{"compound": "GaMn3Cr2", "space_group": "P4/mmm, No. 123", "method": "r2SCAN meta-GGA", "μ_Cr [Bohr magnetons]": -2.99, "μ_Ga [Bohr magnetons]": -0.09}
{"compound": "RhCo4", "space_group": "I4/m, No. 87", "method": "r2SCAN meta-GGA", "μ_Co [Bohr magnetons]": 2.05, "μ_Rh [Bohr magnetons]": 0.89}
{"compound": "Ni2RuCu", "space_group": "P4/mmm", "method": "r2SCAN meta-GGA", "μ_Ni [Bohr magnetons]": 0.39, "μ_Ru [Bohr magnetons]": 0.36}
{"compound": "Ba2ZnSb", "space_group": "Amm2", "method": "r2SCAN+rVV10", "μ_Zn [Bohr magnetons]": 0.09}
{"compound": "PuU3Rb4Se8", "space_group": "R-3m, No. 166", "method": "r2SCAN+rVV10", "μ_U [Bohr magnetons]": 2.63, "μ_Pu [Bohr magnetons]": 5.02}
{"compound": "K2MnU2Te6", "space_group": "C2/m", "method": "r2SCAN+rVV10", "μ_Mn [Bohr magnetons]": 4.47, "μ_U [Bohr magnetons]": 2.27}
{"compound": "La2NSe", "space_group": "R3m, No. 160", "method": "r2SCAN meta-GGA", "μ_N [Bohr magnetons]": -0.03}
{"compound": "Co3FeTa2", "space_group": "R-3m, No. 166", "method": "r2SCAN meta-GGA", "μ_Ta [Bohr magnetons]": 0.17, "μ_Fe [Bohr magnetons]": 2.59, "μ_Co [Bohr magnetons]": 1.58}